## silicon as an impurity at the Σ = 11 (332) symmetrical tilt boundary about [1-10] in b.c.c. tungsten, taking the place of tungsten atoms, 1.06 solute atoms per square nanometre
PBEsol + SOC + Landauer transport results
remark: the same calculation in r2SCAN missed its lab check on pure metals' clean boundaries; may not be converged
added area-specific resistance vs. the undoped boundary: -0.38 fΩ m²
area-normalized resistance: 1.58 fΩ m²
mean electron reflectance: 55.5 %
Landauer conductance per unit area: 0.3503 ×10¹⁵ S/m²

## fcc Ir Σ7(321)[-111] symmetric tilt GB with Mo solute, taking the place of iridium atoms, 3.62 solute atoms per square nanometre
PBEsol + Landauer transport results
remark: the same calculation in r2SCAN missed its lab check on pure metals' clean boundaries; the solute hardly binds there; the solute's site lies off the boundary plane; may not be converged
added area-specific resistance vs. the undoped boundary: 0.177 fΩ m²
area-normalized resistance: 0.900 fΩ m²
mean electron reflectance: 64.5 %
Landauer conductance per unit area: 0.7163 ×10¹⁵ S/m²